DFT results

According to LAK on r²SCAN geometries, an O atom (bonded to 3 Ga and 1 Zn; 3.00 Å from the defect) at an O vacancy holding two H (charge 0; as two H on metals; the missing O was bonded to 2 In and 1 Ga; nearest metals Ga at 1.9 Å, In at 2.0 Å, In at 2.5 Å, Zn at 3.1 Å and Ga at 3.4 Å) in amorphous InGaZnO₄ quenched at 3 K/ps (remark: such values missed their lab check; a learned potential made the glass) has a quadrupole coupling C_Q of ¹⁷O of 2.87 MHz.
According to LAK on r²SCAN geometries, an O atom (bonded to 4 In at 2.10 to 2.32 Å) in amorphous In-Ga-Zn-O (In:Ga:Zn = 3:1:2) (pristine, quenched model 7) (remark: such values missed their lab check; a learned potential made the glass; the sign means little, as η is near 1) has a quadrupole coupling C_Q of ¹⁷O of -1.67 MHz.
According to r²SCAN with semicore states, an O atom (bonded to 1 In, 1 Ga and 1 Zn at 1.83 to 2.19 Å) in amorphous In-Ga-Zn-O (In:Ga:Zn = 4:2:3) (pristine, quenched model 5) (remark: such values missed their lab check; a learned potential made the glass) has a quadrupole coupling C_Q of ¹⁷O of 4.69 MHz.
At the LAK on r²SCAN geometries level, an O atom (bonded to 2 Ga and 1 Zn; 2.88 Å from the defect) at interstitial H (charge -1; as H on metal; nearest metals Zn at 1.6 Å, In at 2.0 Å, In at 3.3 Å, Ga at 3.4 Å and In at 3.6 Å) in amorphous In-Ga-Zn-O (In:Ga:Zn = 2:2:1) (remark: such values missed their lab check; a learned potential made the glass; usually not the lowest form at this charge; includes a lasting rearrangement of the glass; the sign means little, as η is near 1) shows a quadrupole coupling C_Q of ¹⁷O of 4.66 MHz.
According to LAK on r²SCAN geometries, an O atom (bonded to 2 In and 2 Zn; 3.76 Å from the defect) at interstitial H (charge +1; as a hydroxyl; nearest metals Zn at 2.3 Å, Zn at 2.4 Å, Zn at 2.4 Å, Zn at 2.5 Å and Zn at 2.9 Å) in amorphous oxide of In and Zn in the atomic ratio 1:5 (remark: such values missed their lab check; a learned potential made the glass; includes a lasting rearrangement of the glass) has a quadrupole coupling C_Q of ¹⁷O of -2.26 MHz.
According to LAK on r²SCAN geometries, an O atom (bonded to 1 In and 2 Ga; 2.82 Å from the defect) at an O vacancy holding two H (charge 0; as two H on metals; the missing O was bonded to 3 In and 1 Zn; nearest metals In at 2.0 Å, In at 2.2 Å, In at 2.3 Å, Zn at 3.1 Å and Ga at 3.6 Å) in amorphous In-Ga-Zn oxide (In:Ga:Zn = 2:1:1) (remark: such values missed their lab check; a learned potential made the glass) has a quadrupole coupling C_Q of ¹⁷O of 4.33 MHz.
According to DFT-r2SCAN, an O atom (bonded to 1 In and 2 Ga at 1.85 to 2.11 Å) (the higher in coupling of 2 such) in amorphous oxide of In and Ga in the atomic ratio 1:5 (pristine, quenched model 2) (remark: such values missed their lab check; a learned potential made the glass) has a quadrupole coupling C_Q of ¹⁷O of 5.17 MHz and a field-gradient asymmetry η of 0.43.
According to DFT-r2SCAN, an O atom (bonded to 2 In and 2 Zn; 3.97 Å from the defect) at an O vacancy (charge 0; the missing O was bonded to 1 In and 2 Zn; nearest metals In at 1.2 Å, Zn at 2.3 Å, Zn at 2.4 Å, In at 3.0 Å and Zn at 3.1 Å) in amorphous In-Ga-Zn-O (In:Ga:Zn = 2:1:3) (remark: such values missed their lab check; a learned potential made the glass; includes a lasting rearrangement of the glass) has a quadrupole coupling C_Q of ¹⁷O of 2.28 MHz and a field-gradient asymmetry η of 0.11.
According to LAK on r²SCAN geometries, an O atom (bonded to 1 In, 1 Ga and 1 Zn; 3.99 Å from the defect) at interstitial H (charge +1; as a hydroxyl; nearest metals Ga at 2.3 Å, Zn at 2.7 Å, In at 2.7 Å, Ga at 2.9 Å and In at 2.9 Å) in amorphous In-Ga-Zn-O (In:Ga:Zn = 1:3:2) (remark: such values missed their lab check; a learned potential made the glass) has a quadrupole coupling C_Q of ¹⁷O of 4.57 MHz.
According to DFT-r2SCAN, an O atom (bonded to 2 In and 2 Zn; 3.39 Å from the defect) at an O vacancy (charge +2; the missing O was bonded to 4 Zn; nearest metals Zn at 2.4 Å, Zn at 2.5 Å, Zn at 2.6 Å, Zn at 2.6 Å and Zn at 3.3 Å) in amorphous In-Zn oxide (In:Zn = 1:3) (remark: such values missed their lab check; a learned potential made the glass; includes a lasting rearrangement of the glass) has a quadrupole coupling C_Q of ¹⁷O of 2.11 MHz and a field-gradient asymmetry η of 0.68.
According to DFT-r2SCAN, an O atom (bonded to 2 Ga and 2 Zn; 2.80 Å from the defect) at an O vacancy holding one H (charge +1; as H on metal; the missing O was bonded to 2 Ga and 1 Zn; nearest metals Ga at 1.8 Å, Zn at 2.3 Å, Ga at 2.3 Å, Zn at 3.1 Å and Ga at 3.1 Å) in amorphous In-Ga-Zn oxide (In:Ga:Zn = 1:3:6) (remark: such values missed their lab check; a learned potential made the glass) has a quadrupole coupling C_Q of ¹⁷O of -2.12 MHz and a field-gradient asymmetry η of 0.51.
At the DFT-r2SCAN level, an O atom (bonded to 3 Ga; 2.97 Å from the defect) at interstitial H (charge -1; as a hydroxyl; nearest metals Ga at 2.3 Å, Ga at 2.5 Å, Ga at 2.6 Å, Ga at 2.9 Å and Ga at 3.2 Å) in amorphous Ga₂O₃ (a-Ga₂O₃) (remark: such values missed their lab check; a learned potential made the glass; metals trap two of the electrons, and in HSE06 such forms are almost never as stable as charge +1; includes a lasting rearrangement of the glass; the sign means little, as η is near 1) shows a quadrupole coupling C_Q of ¹⁷O of -5.05 MHz and a field-gradient asymmetry η of 0.94.
At the DFT-r2SCAN level, an O atom (bonded to 2 In and 1 Ga; 3.06 Å from the defect) at an O vacancy holding two H (charge +2; as one H on metal and a hydroxyl; the missing O was bonded to 3 In and 1 Ga; nearest metals Ga at 1.8 Å, In at 2.3 Å, In at 2.5 Å, In at 2.5 Å and Ga at 3.6 Å) in amorphous In-Ga-Zn-O (In:Ga:Zn = 2:1:2) (remark: such values missed their lab check; a learned potential made the glass) shows a quadrupole coupling C_Q of ¹⁷O of 6.08 MHz and a field-gradient asymmetry η of 0.08.
At the HSE06 on r²SCAN geometries level, an O atom (bonded to 3 In and 1 Zn at 2.03 to 2.23 Å) in amorphous oxide of In and Zn in the atomic ratio 1:1 (pristine, quenched model 1) (remark: such values missed their lab check; a learned potential made the glass) shows a quadrupole coupling C_Q of ¹⁷O of 3.35 MHz.
At the HSE06 on r²SCAN geometries level, an O atom (bonded to 3 In and 1 Zn; 2.82 Å from the defect) at interstitial H (charge -1; as a hydroxyl; nearest metals Zn at 2.3 Å, Ga at 2.4 Å, In at 2.6 Å, In at 2.6 Å and In at 2.9 Å) in amorphous In-Ga-Zn-O (In:Ga:Zn = 10:1:1) (remark: such values missed their lab check; a learned potential made the glass; it may ionize in a larger cell; metals trap two of the electrons, and in HSE06 such forms are almost never as stable as charge +1; includes a lasting rearrangement of the glass) shows a quadrupole coupling C_Q of ¹⁷O of 2.78 MHz.
At the LAK on r²SCAN geometries level, an O atom (bonded to 2 In and 1 Ga; 3.17 Å from the defect) at an O vacancy holding one H (charge +1; as H on metal; the missing O was bonded to 1 In and 2 Ga; nearest metals Ga at 1.8 Å, In at 2.0 Å, Ga at 2.7 Å, Ga at 3.0 Å and In at 3.2 Å) in amorphous oxide of In and Ga in the atomic ratio 1:1 (remark: such values missed their lab check; a learned potential made the glass; the sign means little, as η is near 1) shows a quadrupole coupling C_Q of ¹⁷O of 3.96 MHz.
According to DFT-r2SCAN, an O atom (bonded to 2 In and 2 Zn; 3.16 Å from the defect) at an O vacancy holding one H (charge +1; as H on metal; the missing O was bonded to 1 In, 1 Ga and 1 Zn; nearest metals Ga at 1.6 Å, In at 2.1 Å, Zn at 2.4 Å, Zn at 3.2 Å and Zn at 3.3 Å) in amorphous In-Ga-Zn-O (In:Ga:Zn = 1:1:2) (remark: such values missed their lab check; a learned potential made the glass) has a quadrupole coupling C_Q of ¹⁷O of 2.33 MHz and a field-gradient asymmetry η of 0.48.
According to HSE06 on r²SCAN geometries, an O atom (bonded to 3 In; 2.76 Å from the defect) at an O vacancy holding one H (charge +1; as H on metal; the missing O was bonded to 3 In; nearest metals In at 2.0 Å, In at 2.1 Å, In at 2.2 Å, In at 3.7 Å and In at 3.7 Å) in amorphous oxide of In and Ga in the atomic ratio 3:1 (remark: such values missed their lab check; a learned potential made the glass) has a quadrupole coupling C_Q of ¹⁷O of 6.48 MHz.
According to DFT-r2SCAN, an O atom (bonded to 1 In and 3 Zn; 2.73 Å from the defect) at interstitial H (charge -1; as H on metal; nearest metals Zn at 1.6 Å, In at 2.3 Å, In at 2.5 Å, Zn at 2.8 Å and In at 3.1 Å) in amorphous In-Zn oxide (In:Zn = 1:2) (remark: such values missed their lab check; a learned potential made the glass; the structure isn't a minimum in HSE06; usually not the lowest form at this charge; includes a lasting rearrangement of the glass; the sign means little, as η is near 1) has a quadrupole coupling C_Q of ¹⁷O of 1.93 MHz and a field-gradient asymmetry η of 0.93.
At the r²SCAN with semicore states level, an O atom (bonded to 3 In and 1 Ga at 2.01 to 2.27 Å) in amorphous In-Ga-Zn-O (In:Ga:Zn = 3:1:1) (pristine, quenched model 3) (remark: such values missed their lab check; a learned potential made the glass) shows a quadrupole coupling C_Q of ¹⁷O of 2.81 MHz.
At the DFT-r2SCAN level, an O atom (bonded to 4 In; 3.18 Å from the defect) at an O vacancy holding one H (charge +1; as H on metal; the missing O was bonded to 3 In and 1 Zn; nearest metals Zn at 1.9 Å, In at 2.1 Å, In at 2.2 Å, In at 2.4 Å and In at 3.6 Å) in amorphous In-Ga-Zn-O (In:Ga:Zn = 4:1:1) (remark: such values missed their lab check; a learned potential made the glass) shows a quadrupole coupling C_Q of ¹⁷O of -1.18 MHz and a field-gradient asymmetry η of 0.69.
According to r²SCAN with semicore states, an O atom (bonded to 4 In at 2.14 to 2.28 Å) (the lower in coupling of 2 such) in amorphous In₂O₃ (a-In₂O₃) (pristine, quenched model 3) (remark: such values missed their lab check; a learned potential made the glass) has a quadrupole coupling C_Q of ¹⁷O of -3.02 MHz.
According to DFT-r2SCAN, an O atom (bonded to 3 Ga; 2.86 Å from the defect) (the lower in coupling of 2 such) at interstitial H (charge +1; as a hydroxyl; nearest metals Ga at 2.4 Å, Ga at 2.6 Å, Ga at 2.6 Å, Ga at 2.8 Å and Ga at 3.4 Å) in amorphous oxide of Ga and Zn in the atomic ratio 5:1 (remark: such values missed their lab check; a learned potential made the glass; includes a lasting rearrangement of the glass) has a quadrupole coupling C_Q of ¹⁷O of 4.45 MHz and a field-gradient asymmetry η of 0.79.
According to DFT-r2SCAN, an O atom (bonded to 1 In, 1 Ga and 1 Zn; 3.45 Å from the defect) at interstitial H (charge -1; as H on metal; nearest metals Zn at 1.8 Å, In at 1.9 Å, Zn at 2.8 Å, Ga at 3.0 Å and Zn at 3.2 Å) in amorphous In-Ga-Zn-O (In:Ga:Zn = 1:2:1) (remark: such values missed their lab check; a learned potential made the glass; usually not the lowest form at this charge; includes a lasting rearrangement of the glass) has a quadrupole coupling C_Q of ¹⁷O of 4.98 MHz and a field-gradient asymmetry η of 0.70.
At the LAK on r²SCAN geometries level, an O atom (bonded to 2 Ga and 2 Zn; 3.90 Å from the defect) at interstitial H (charge -1; as a hydroxyl; nearest metals Ga at 2.2 Å, Ga at 2.4 Å, Zn at 2.4 Å, Zn at 2.6 Å and Zn at 2.7 Å) in amorphous oxide of Ga and Zn in the atomic ratio 1:1 (remark: such values missed their lab check; a learned potential made the glass; metals trap two of the electrons, and in HSE06 such forms are almost never as stable as charge +1; includes a lasting rearrangement of the glass; the sign means little, as η is near 1) shows a quadrupole coupling C_Q of ¹⁷O of 2.56 MHz.
At the LAK on r²SCAN geometries level, an O atom (bonded to 1 In, 1 Ga and 1 Zn; 3.07 Å from the defect) at an O vacancy holding one H (charge +1; as H on metal; the missing O was bonded to 3 Ga; nearest metals Ga at 1.8 Å, Ga at 2.0 Å, Ga at 2.1 Å, Ga at 2.8 Å and Ga at 3.4 Å) in amorphous In-Ga-Zn-O (In:Ga:Zn = 1:4:1) (remark: such values missed their lab check; a learned potential made the glass) shows a quadrupole coupling C_Q of ¹⁷O of 4.78 MHz.
According to DFT-r2SCAN, an O atom (bonded to 1 In, 1 Ga and 2 Zn; 3.16 Å from the defect) at interstitial H (charge +1; as a hydroxyl; nearest metals In at 2.5 Å, In at 2.7 Å, In at 2.7 Å, In at 2.9 Å and Ga at 2.9 Å) in amorphous In-Ga-Zn-O (In:Ga:Zn = 3:2:1) (remark: such values missed their lab check; a learned potential made the glass) has a quadrupole coupling C_Q of ¹⁷O of -2.48 MHz and a field-gradient asymmetry η of 0.52.